TiNi2As2 in P-3m1 was studied in PET-OMat-S (machine-learned potential), where its polycrystalline shear modulus in the Voigt-Reuss-Hill approximation equals 40.46 GPa, its E_VRH equals 110.2 GPa, its elastic modulus C11 equals 201.8 GPa, its elastic modulus C12 equals 94.89 GPa, its elastic modulus C13 equals 101.8 GPa and its elastic modulus C33 equals 195.2 GPa.
Within PET-OMat-S (machine-learned potential), LaCo2Al2B in P4/mmm is found to have a polycrystalline shear modulus in the Voigt-Reuss-Hill approximation of 57.76 GPa, an E_VRH of 146.8 GPa, an elastic modulus C11 of 230.6 GPa, an elastic modulus C12 of 42.68 GPa, an elastic modulus C13 of 62.67 GPa and an elastic modulus C33 of 167.9 GPa.
TiVN in P4/mmm was studied in PET-OMat-S (machine-learned potential), where its polycrystalline shear modulus in the Voigt-Reuss-Hill approximation equals 88.51 GPa, its E_VRH equals 233.0 GPa, its elastic modulus C11 equals 308.1 GPa, its elastic modulus C12 equals 163.1 GPa, its elastic modulus C13 equals 137.3 GPa and its elastic modulus C33 equals 422.2 GPa.
Within PET-OMat-S+D3(BJ) (machine-learned potential), In₂Al₅As₇ in I4̄m2 is found to have a polycrystalline shear modulus in the Voigt-Reuss-Hill approximation of 34.32 GPa, an E_VRH of 87.99 GPa, an elastic modulus C11 of 121.0 GPa, an elastic modulus C12 of 29.62 GPa, an elastic modulus C13 of 52.06 GPa and an elastic modulus C33 of 96.25 GPa.
V3WSi2 in Fmm2 was studied in PET-OMAD-S (machine-learned potential), where its polycrystalline shear modulus in the Voigt-Reuss-Hill approximation equals 116.0 GPa, its E_VRH equals 292.9 GPa, its ν_H equals 0.263, its polycrystalline longitudinal elastic wave velocity v_l equals 6.629 km/s, its aggregate shear-wave velocity V_S equals 3.759 km/s and its Debye temperature Θ_D from the average sound velocity equals 525.9 K.
InBAl₂Sb₄ in I4̄ was studied in PET-OMat-S (machine-learned potential), where its polycrystalline shear modulus in the Voigt-Reuss-Hill approximation equals 29.20 GPa, its E_VRH equals 74.14 GPa, its elastic modulus C11 equals 81.19 GPa, its elastic modulus C12 equals 38.84 GPa, its elastic modulus C13 equals 40.53 GPa and its elastic modulus C33 equals 79.95 GPa.
Y₃Au₂Zn in P4/mmm was studied in PET-MAD-S 1.6 (machine-learned potential), where its polycrystalline shear modulus in the Voigt-Reuss-Hill approximation equals 31.15 GPa, its E_VRH equals 82.24 GPa, its elastic modulus C11 equals 116.4 GPa, its elastic modulus C12 equals 57.90 GPa, its elastic modulus C13 equals 57.30 GPa and its elastic modulus C33 equals 107.6 GPa.
Within EAM (force field), AgCu₇ in P4/mmm is found to have a polycrystalline shear modulus in the Voigt-Reuss-Hill approximation of 30.65 GPa, an E_VRH of 84.40 GPa, an elastic modulus C11 of 150.3 GPa, an elastic modulus C12 of 67.69 GPa, an elastic modulus C13 of 116.7 GPa and an elastic modulus C33 of 179.7 GPa.
Pt₃Pd₂Cu in P3̄m1 was studied in PET-OMAD-S (machine-learned potential), where its polycrystalline shear modulus in the Voigt-Reuss-Hill approximation equals 60.29 GPa, its E_VRH equals 166.2 GPa, its elastic modulus C11 equals 349.2 GPa, its elastic modulus C12 equals 181.9 GPa, its elastic modulus C13 equals 164.9 GPa and its elastic modulus C33 equals 327.4 GPa.
Within PET-OMat-S (machine-learned potential), TiWGeSi3 in C2 is found to have a polycrystalline shear modulus in the Voigt-Reuss-Hill approximation of 117.7 GPa, an E_VRH of 287.1 GPa, a ν_H of 0.220, a polycrystalline longitudinal elastic wave velocity v_l of 6.607 km/s, an aggregate shear-wave velocity V_S of 3.961 km/s and a Debye temperature Θ_D from the average sound velocity of 537.1 K.
NaAsS₂ in Cc was studied in LDA, where its polycrystalline shear modulus in the Voigt-Reuss-Hill approximation equals 12.06 GPa, its E_VRH equals 31.17 GPa, its ν_H equals 0.292, its polycrystalline longitudinal elastic wave velocity v_l equals 3.601 km/s, its aggregate shear-wave velocity V_S equals 1.952 km/s and its Debye temperature Θ_D from the average sound velocity equals 234.1 K.
Li₂ZnGeTe₄ in I4̄2m was studied in MACE-MPA-0 (machine-learned potential), where its polycrystalline shear modulus in the Voigt-Reuss-Hill approximation equals 10.29 GPa, its E_VRH equals 27.41 GPa, its elastic modulus C11 equals 34.91 GPa, its elastic modulus C12 equals 23.18 GPa, its elastic modulus C13 equals 22.25 GPa and its elastic modulus C33 equals 38.61 GPa.